Calculated properties

SrMg2F6 [P-31m, #162], (10-11) face, film thickness 13.6 Å by HSE06 → E_vac − E_CBM 1.29 eV
NaLaSe2 [R-3m], (10-10) surface, 12.5 Å film by PBEsol → ionisation energy 4.65 eV